Computed values

crystal	space group	system	method	remark	result
Sn$_2$CuO$_3$	P2$_1$/c	-	r²SCAN+rVV10	-	density 7.08 g cm⁻³; decomposition energy ΔE$_d$ (compound minus competing phases) 70 meV atom⁻¹; energy of cohesion 4.67 eV per atom; N(E$_F$) 0.08 per eV per atom
AlRu$_3$Sb$_4$	P2/m	non-spin-polarized	r²SCAN+rVV10	-	density 8.79 g cm⁻³; energy of cohesion 4.72 eV per atom; N(E$_F$) 0.186 per eV per atom
YZr4O9	P1	(120) surface	r2SCAN meta-GGA	may be polar	E$_{surf}$ 1.02 J/m^2
Al$_8$Fe$_4$Hf	I4/mmm	-	r2SCAN meta-GGA	-	net magnetization 0.48 μ_B/atom
ThMn3Al2	P6/mmm	-	r2SCAN meta-GGA	-	bulk modulus 76 GPa
HfGaLuO$_5$	P2/m	-	r2SCAN meta-GGA	-	volume 13.5 Å³/atom
Ga$_2$SbAs$_3$	P3m1	-	r²SCAN+rVV10	-	density 5.69 g cm⁻³; decomposition energy ΔE$_d$ (compound minus competing phases) 49 meV atom⁻¹; energy of cohesion 3.26 eV per atom; N(E$_F$) 0.06 per eV per atom
Cu3FeO6	Ibca	-	r²SCAN+U	-	rigidity modulus 64 GPa; E 170 GPa
FeCsPO$_5$	P-1	-	r²SCAN+U	-	largest site-resolved magnetic moment 3.81 μB; μ$_{0M}$ 0.00 T; magnetic energy difference ΔE = E$_{other}$ − E$_{FM}$ (lowest-energy other order) -135 meV per magnetic atom
Nb$_3$C	P-31m	-	r2SCAN meta-GGA	-	volume 15.5 Å³/atom
(012) CoBr$_2$ surface	Pna2$_1$	-	r²SCAN+rVV10	perhaps lowered by a distortion	E$_{surf}$ 0.39 J/m^2
Cu$_2$Nb$_2$B	C2/m	-	r2SCAN meta-GGA	-	volume 12.9 Å³/atom
SnCa$_2$S$_4$	Cmmm	-	r²SCAN+rVV10	-	ΔH$_f$ -1.61 eV per atom
In$_2$CoCuSe$_5$	I-42d	-	r²SCAN+rVV10	-	density 5.59 g cm⁻³; decomposition energy ΔE$_d$ (compound minus competing phases) 83 meV atom⁻¹; energy of cohesion 3.55 eV per atom; N(E$_F$) 0.58 per eV per atom
CrGaGeS$_5$	P1	-	r²SCAN+rVV10	-	density 3.55 g cm⁻³; decomposition energy ΔE$_d$ (compound minus competing phases) 15 meV atom⁻¹; energy of cohesion 4.01 eV per atom
Ni3Cu	P63/mmc	-	r2SCAN meta-GGA	-	bulk modulus 205 GPa